[rSCAN] NiS2 in P-3m1: average DOS within approximately ±0.2 eV of the Fermi level = 0.400 states/eV per atom, average vF = 4.028 10⁵ m/s
[optB88-vdW] CrB-type SrSi in Cmcm: average DOS within approximately ±0.2 eV of the Fermi level = 0.376 states/eV per atom
[DFT-PBEsol] SrRhSi6 in P4/mmm: average DOS within approximately ±0.2 eV of the Fermi level = 0.187 states/eV per atom
[DFT-PBEsol] Ga2Ni2ScLa in P-3m1, no. 164: average DOS within approximately ±0.2 eV of the Fermi level = 0.797 states/eV per atom, arithmetic mean of the Voigt and Reuss shear moduli = 18.53 GPa, Young's modulus E in the Hill approximation = 52.19 GPa, stiffness matrix element C11 = 169.6 GPa, stiffness matrix element C12 = 98.63 GPa, stiffness matrix element C13 = 57.75 GPa